r2SCAN+D3(BJ) gives ZrP₂O₆H₂ (P-3m1, no. 164) (cell parameters taken from ZrP₂O₆F₂) an elastic constant C33 of 7.24 GPa, an elastic constant C44 of 8.11 GPa and a Poisson's ratio (Hill average) of 0.207.
PET-MAD-S 1.6 (machine-learned potential) predicts that Na₅InF₈ (C2/m, no. 12) has a volume of 15 Å³ per atom.
PBEsol predicts that Cd₇O₃Te₄ (R3m, no. 160) has a density of states within about 0.4 eV of the Fermi level of 0.170 states/eV per atom.
r2SCAN gives Hf₅Zn₃ (P4/mmm, no. 123) (-2% isotropic strain within the (001) plane) a density of states within about 0.2 eV of the Fermi level of 0.565 states/eV per atom and a mean in-plane stress, positive in tension of -2.075 GPa.
PET-OMat-S+D3(BJ) (machine-learned potential) gives Ga₄AlBN₆ (R3, no. 146) a bulk modulus of 199 GPa.
PET-OMat-S (machine-learned potential) predicts that Y₄AlS₃ (I4/mmm, no. 139) (cell parameters taken from Y₄InS₃) has a bulk modulus of 61 GPa.
PBEsol+DMFT gives ScBi₃Ru₂O₉ (C2/m, no. 12) (at 10 GPa) a calculated band gap of 0.0 eV.
MS-B86bl gives VSnNbS₆ (Cm, no. 8) a net moment of 0.2 μB per atom.